{"formula": "Ba₂ScAsS₃O₃", "sg": "Fmm2, no. 42", "xc": "vdW-DF2", "formation energy [eV/atom]": -2.0}
{"formula": "PbSb2Te4", "sg": "R-3m", "xc": "r2SCAN+rVV10", "formation energy [eV/atom]": -0.2}
{"formula": "LaMnSbO6", "sg": "P312", "xc": "MS0", "formation energy [eV/atom]": -2.5}
{"formula": "HfCu₂Al", "sg": "P6₃/mmc, no. 194", "xc": "r²SCAN", "formation energy [eV/atom]": -0.4}
{"formula": "LaSrPdAg", "sg": "Amm2", "xc": "HSE06", "remark": "doubtful: it includes the strain energy of another functional's geometry", "formation energy [eV/atom]": -0.5}
{"formula": "ScLa2Y", "sg": "P4/mmm", "xc": "LDA", "formation energy [eV/atom]": 0.1}
{"formula": "In₂Ga₃Al₂P₇", "sg": "R3m, no. 160", "xc": "PET-MAD-S 1.6 (machine-learned potential)", "formation energy [eV/atom]": -0.5}
{"formula": "Li3AgTe", "sg": "P63/m", "xc": "HSE06", "formation energy [eV/atom]": -0.5}
{"formula": "Ge₅C₃", "sg": "R3m, no. 160", "xc": "TPSS", "remark": "doubtful: it includes the strain energy of another functional's geometry", "formation energy [eV/atom]": 0.5}
{"formula": "ordered In₀.₂₅Al₀.₇₅Sb₀.₇₅As₀.₂₅", "sg": "R3m, no. 160", "xc": "PBEsol+D3(BJ)", "remark": "doubtful: it includes the strain energy of another functional's geometry", "formation energy [eV/atom]": 0.0}
{"formula": "KNaCdSnS₄", "sg": "I4̄, no. 82", "xc": "SCAN", "formation energy [eV/atom]": -1.0}
{"formula": "YAuS2", "sg": "P2/m", "xc": "PET-OMAD-S (machine-learned potential)", "formation energy [eV/atom]": -1.2}